Computed values

We ran DD-PBE0 on HSE06 geometries on an osmium-for-tin substitution (Os$_{\mathrm{Sn}}$) in tetragonal rutile stannic oxide (charge +3, spin 1/2, about D2h symmetry) and found that its net spin on all the O atoms is 0.28 electrons, its net spin on all the Os atoms is 0.67 electrons and its net spin on all the Sn atoms is 0.05 electrons. When a silicon-for-zirconium substitution complexed with a tantalum-for-zirconium substitution (Si$_{\mathrm{Zr}}$–Ta$_{\mathrm{Zr}}$) in monoclinic zirconium oxide (defect charge 0, electron spin 1/2, point symmetry ~C1) is calculated with DFT-HSE06 (remark: this charge is never the stable one), the net spin on all the O atoms is 0.34 electrons, the net spin on all the Si atoms is 0.61 electrons, the net spin on all the Ta atoms is 0.01 electrons and the net spin on all the Zr atoms is 0.04 electrons. When a zinc-for-yttrium substitution (Zn$_{\mathrm{Y}}$) in C-type yttrium(III) oxide (charge state 0, total spin 1/2, Y site with CN = 6 (avg. Y–O 2.28 Å), point group ≈ C1) is calculated with PBEsol on HSE06 geometries (remark: a lower, rearranged state exists), the net spin on all the O atoms is 1.02 electrons, the net spin on all the Y atoms is -0.02 electrons and the net spin on all the Zn atoms is 0.00 electrons.